{"formula": "pristine W(110)", "case": "reaction Zr(NMe2)4 → C8H23N4Zr* + H* (by C-H scission; Zr(NMe2)4 = tetrakis(dimethylamido)zirconium), surface cell area 1.13 nm², p = 10 Pa", "xc": "transition-state theory on rev-vdW-DF2//r²SCAN+rVV10", "remark": "this method missed its lab check on sticking probabilities", "common logarithm of the net per-site reaction rate in s⁻¹ at 150 °C, competition from other reactions ignored": 4.2, "common logarithm of the net per-site reaction rate in s⁻¹ at 250 °C, competition from other reactions ignored": 4.1, "common logarithm of the net per-site reaction rate in s⁻¹ at 350 °C, competition from other reactions ignored": 4.1, "common logarithm of the net per-site reaction rate in s⁻¹ at 450 °C, competition from other reactions ignored": 4.1}